Computed values

At the r²SCAN+rVV10 level, a Cl atom (bonded to Si of the surface) of reacted SiMeCl3 (split into CH3Cl2Si (on Si) and Cl (on Si)) on clean (100) surface of silicon with p(2×2) ordering of buckled dimers (adsorption density 0.85 nm⁻²) (remark: other products may be lower) shows a Cl(adsorbate)-Si(surface) bond distance of 2.09 Å and a height above the topmost non-hydrogen atom of the adsorbate-free surface of 1.6 Å.